hydrogen interstitial in melt-quenched amorphous InGaZnO<sub>4</sub> (270 K/ps), mean over samples by HSE06 (remark: a learned potential made the glass; not checked against measurements; the RPA puts such levels lower in energy) => level depth E<sub>C</sub> − ε(+1/-1) with each charge at its own most stable site (charge -1 limited to the hydride form) -0.83 eV